Within RPBE on rescaled r2SCAN geometries, S bound to the Si vacancy in CoSi in No. 198 (remark: not checked against measurements; the small cell strains the interstitial, raising its energy) is found to have a log10 of the vacancy concentration per host atom required to trap 50% of the S at 100 °C of -89.1, a log10 of the vacancy concentration per host atom required to trap 50% of the S at 400 °C of -49.5 and a log10 of the vacancy concentration per host atom required to trap 50% of the S at 800 °C of -31.1.